DFT results

4H-CSi, tungsten-on-silicon substitution (W_Si), 4H polytype, quasi-cubic (k) Si site, charge +2, no free-carrier scattering, 1e20 defects/cm³ by PBEsol (partly with r2SCAN force constants) + T-matrix and Boltzmann transport (remark: the same calculation in r2SCAN missed its lab check on dopants that give free carriers; the defect's scattering is probably a little low; from a small supercell, whose images affect the defect strongly) => lattice thermal conductivity perpendicular to the c axis at 300 K 123 W/(m K), lattice contribution to the thermal conductivity in the c direction at 300 K 109 W/(m K)